ωB97M-V/C-PCM//B3LYP-D4 predicts that the aqueous-phase hydrolysis of the Si-N linkage by water in the Si(CH<sub>3</sub>)<sub>2</sub>(NH<sub>2</sub>)-NHSiH<sub>3</sub> cluster representing SiCN (associative route in pure H₂O, 3 explicit waters in addition to the reactants) (remark: this method missed its lab check; rough, as its top isn't a saddle; ωB97M-V's Si-N barriers are far below those from measured etch rates) has a Gibbs energy barrier at 25 °C (largest rise from the reactants or any minimum reached first) of 89.4 kJ/mol and a log10 of the Eyring rate per bond in s⁻¹ (25 °C, in pure water) of -2.9. ωB97M-V/C-PCM//B3LYP-D4 gives the attack of aqueous OH⁻ that breaks the Si–Si bond of the Si cluster model SiH<sub>3</sub>-SiH<sub>3</sub> (associative attack at 1 molar etchant, with 2 more water molecules included explicitly) (remark: this method missed its lab check) a Gibbs energy barrier at 25 °C (largest rise from the reactants or any minimum reached first) of 34.6 kJ/mol and a log10 of the Eyring rate per bond in s⁻¹ (25 °C, 1 mol/L of etchant) of 6.7. ωB97M-V/SMD//B3LYP-D4 gives the aqueous oxidation of the Si-Si bond of SiH(OSiH3)(SiH3)-SiH3 (a cluster model of silicon's native oxide) by peracetic acid with HF (3 further explicit waters, etchant at 1 mol/L, its parts already together, multistep oxidation) (remark: this method missed its lab check) a Gibbs energy barrier at 25 °C (largest rise from the reactants or any minimum reached first) of 92.1 kJ/mol and a log10 of the Eyring rate per bond in s⁻¹ (25 °C, 1 mol/L of preassociated etchant) of -3.3. ωB97M-V/SMD//B3LYP-D4 gives the GeH<sub>2</sub>(OH)-SiH<sub>3</sub> + HF<sub>2</sub>⁻ + NH<sub>4</sub>⁺ reaction (aqueous, Ge-Si cleavage, SiGe cluster model) (explicit solvation by 3 extra waters, 1 molar etchant in preassociated form, direct channel, not via an adduct) (remark: this method missed its lab check; ωB97M-V's barriers for Ge and SiGe are far above those from measured etch rates) a Gibbs energy barrier at 25 °C (largest rise from the reactants or any minimum reached first) of 150.4 kJ/mol and a log10 of the Eyring rate per bond in s⁻¹ (25 °C, 1 mol/L of preassociated etchant) of -13.6. ωB97M-V/SMD//B3LYP-D4 gives OH⁻-mediated Si–O bond scission in aqueous SiF<sub>3</sub>-OSn(OH)<sub>3</sub> (a molecular model of tin silicate) (associative attack at 1 molar etchant, with 3 more water molecules included explicitly) (remark: this method missed its lab check; the metal has fewer neighbors than in many solids, so may react far more easily than its film; the metal may hold too few waters; forms with a further bridge, which can be much lower, were left out) a Gibbs energy barrier at 25 °C (largest rise from the reactants or any minimum reached first) of 30.5 kJ/mol and a log10 of the Eyring rate per bond in s⁻¹ (25 °C, 1 mol/L of etchant) of 7.4. ωB97M-V/SMD//B3LYP-D4 predicts that Si-O bond cleavage of Si(OH)<sub>2</sub>-O in ring Si(OH)<sub>2</sub>O(SiH<sub>2</sub>O)<sub>2</sub> (strained-SiO<sub>2</sub> cluster model) by H2O with NH<sub>3</sub> assistance, in aqueous solution (associative attack at 1 molar etchant, with 3 more water molecules included explicitly) (remark: this method missed its lab check) has a Gibbs energy barrier at 25 °C (largest rise from the reactants or any minimum reached first) of 50.4 kJ/mol, a log10 of the Eyring rate per bond in s⁻¹ (25 °C, 1 mol/L of etchant) of 4.0 and a log10 of the second-order Eyring rate constant per bond in L mol⁻¹ s⁻¹ (25 °C, dilute limit) of 4.0. ωB97M-V/SMD//B3LYP-D4 predicts that aqueous H<sub>2</sub>O<sub>2</sub>–F⁻ oxidation of the Si–H bond of Si(GeH<sub>3</sub>)<sub>3</sub>–H as a molecular model of SiGe (+3 explicit H2O, [preassociated etchant] = 1 M, stepwise oxidation) (remark: this method missed its lab check) has a Gibbs energy barrier at 25 °C (largest rise from the reactants or any minimum reached first) of 132.7 kJ/mol and a log10 of the Eyring rate per bond in s⁻¹ (25 °C, 1 mol/L of preassociated etchant) of -10.5. LC-ωPBE-D3(BJ)/SMD//B3LYP-D4 gives the aqueous cleavage of the Si-Ge bond of Si(GeH3)(OH)F-GeH3 (a cluster model of SiGe) by water (3 further explicit waters, in pure water, associative path) (remark: this method missed its lab check; ωB97M-V's barriers for Ge and SiGe are far above those from measured etch rates) a Gibbs energy barrier at 25 °C (largest rise from the reactants or any minimum reached first) of 84.4 kJ/mol and a log10 of the Eyring rate per bond in s⁻¹ (25 °C, in pure water) of -2.0. PBE0-D3(BJ)/SMD//B3LYP-D4 predicts that aqueous-phase scission of the zinc–sulfur bond in Zn(OH)(H<sub>2</sub>O)<sub>2</sub>-SH (a molecular model for ZnS) by HCl (explicit solvation by 3 extra waters, 1 molar etchant in preassociated form, bond from metal to entering group formed first) (remark: this method missed its lab check; the metal has fewer neighbors than in many solids, so may react far more easily than its film; the metal may hold too few waters; ωB97M-V's barriers on metals are below measured ones) has a Gibbs energy barrier at 25 °C (largest rise from the reactants or any minimum reached first) of 64.7 kJ/mol and a log10 of the Eyring rate per bond in s⁻¹ (25 °C, 1 mol/L of preassociated etchant) of 1.5. PBE0-D3(BJ)/SMD//B3LYP-D4 gives the aqueous scission of the silicon–oxygen bond in Si(OSiH<sub>3</sub>)(OH)<sub>2</sub>-OSiH<sub>3</sub> (a molecular model for SiO<sub>2</sub>) by H<sub>3</sub>PO<sub>4</sub> in the presence of H<sub>3</sub>O⁺ (associative reaction path, 1 M etchant as a preformed complex, 3 added explicit waters) (remark: this method missed its lab check) a Gibbs energy barrier at 25 °C (largest rise from the reactants or any minimum reached first) of 72.0 kJ/mol and a log10 of the Eyring rate per bond in s⁻¹ (25 °C, 1 mol/L of preassociated etchant) of 0.2. PBE0-D3(BJ)/SMD//B3LYP-D4 gives aqueous-phase scission of the molybdenum–oxygen bond in MoO<sub>2</sub>(OH)-OMoO<sub>2</sub>OH (a molecular model for MoO<sub>3</sub>) by H<sub>3</sub>PO<sub>4</sub> (no added explicit water, 1 mol L⁻¹ etchant, pathway initiated by coordination of the incoming group at the metal) (remark: this method missed its lab check; the metal has fewer neighbors than in many solids, so may react far more easily than its film; the metal may hold too few waters; ωB97M-V's barriers on metals are below measured ones; forms with a further bridge, which can be much lower, were left out) a Gibbs energy barrier at 25 °C (largest rise from the reactants or any minimum reached first) of 33.2 kJ/mol and a log10 of the Eyring rate per bond in s⁻¹ (25 °C, 1 mol/L of etchant) of 7.0. PBE0-D3(BJ)/SMD//B3LYP-D4 predicts that the aqueous oxidation of the Si-P bond of Si(OH)3-PH2 (a cluster model of phosphorus-doped silicon) by H2O2 (3 further explicit waters, etchant at 1 mol/L, a second alternative to the lowest path found, multistep oxidation) (remark: this method missed its lab check) has a Gibbs energy barrier at 25 °C (largest rise from the reactants or any minimum reached first) of 96.9 kJ/mol. ωB97M-V/SMD//B3LYP-D4 predicts that the aqueous cleavage of the Si-Ge bond of SiH3-GeH3 (a cluster model of SiGe) by HF with H3O⁺ (3 further explicit waters, etchant at 1 mol/L, its parts already together, direct path with no adduct) (remark: this method missed its lab check; ωB97M-V's barriers for Ge and SiGe are far above those from measured etch rates) has a Gibbs energy barrier at 25 °C (largest rise from the reactants or any minimum reached first) of 118.6 kJ/mol and a log10 of the Eyring rate per bond in s⁻¹ (25 °C, 1 mol/L of preassociated etchant) of -8.0. r2SCAN-D4/SMD//B3LYP-D4 predicts that the aqueous oxidation of the Si-Si bond of SiF3-SiH3 (a cluster model of silicon) by peracetic acid with HF (3 further explicit waters, etchant at 1 mol/L, its parts already together, multistep oxidation) (remark: this method missed its lab check) has a Gibbs energy barrier at 25 °C (largest rise from the reactants or any minimum reached first) of 21.8 kJ/mol and a log10 of the Eyring rate per bond in s⁻¹ (25 °C, 1 mol/L of preassociated etchant) of 9.0. ωB97M-V/C-PCM//B3LYP-D4 gives HF<sub>2</sub>⁻ attack on a Ti(OH)<sub>3</sub>-OTi(OH)<sub>3</sub> cluster representing TiO<sub>2</sub> with Ti–O bond rupture in aqueous medium (4 added explicit waters, c(etchant) = 1 mol/L, via initial addition of the new group to the metal) (remark: this method missed its lab check; the metal has fewer neighbors than in many solids, so may react far more easily than its film; the metal may hold too few waters; ωB97M-V's barriers on metals are below measured ones; forms with a further bridge, which can be much lower, were left out) a Gibbs energy barrier at 25 °C (largest rise from the reactants or any minimum reached first) of 41.4 kJ/mol and a log10 of the Eyring rate per bond in s⁻¹ (25 °C, 1 mol/L of etchant) of 5.5. r2SCAN-D4/SMD//B3LYP-D4 gives the cleavage of the Ge–Ge bond in the Ge cluster model Ge(GeH<sub>3</sub>)(OH)<sub>2</sub>-GeH<sub>3</sub> by aqueous HF<sub>2</sub>⁻ (3 additional explicit water molecules, 1 M etchant, associative pathway, not the lowest path found) (remark: this method missed its lab check; ωB97M-V's barriers for Ge and SiGe are far above those from measured etch rates) a Gibbs energy barrier at 25 °C (largest rise from the reactants or any minimum reached first) of 109.4 kJ/mol.